Simulation summary

1. C6O3N6 in P6_3/m, no. 176: r²SCAN+rVV10 highest phonon frequency 2259 cm-1, mean phonon frequency 712 cm-1, Debye temperature of the mean phonon frequency 1365 K, widest phonon gap 540 cm-1, zero point energy 132.4 meV/atom, isochoric specific heat at 298 K 1.01 J/(g K)
2. Al2CuAgO4 in P-6m2, no. 187: r2SCAN highest phonon frequency 855 cm-1, highest longitudinal phonon frequency at gamma 855 cm-1, mean phonon frequency 405 cm-1, Debye temperature of the mean phonon frequency 777 K, widest phonon gap 0 cm-1, zero point energy 75.3 meV/atom